solid Fe(C7H16N3)2(tmeda) (C7H16N3 has SMILES CC(C)[N-]N=NC(C)(C)C), molecular crystal, space group C2/c, Z = 2 in the primitive cell by rev-vdW-DF2 (remark: this method missed its lab check on differences between like compounds; this functional's sublimation energies depend on the pseudopotentials) → conformational energy change from the in-crystal to the relaxed gas-phase geometry -4.2 kJ/mol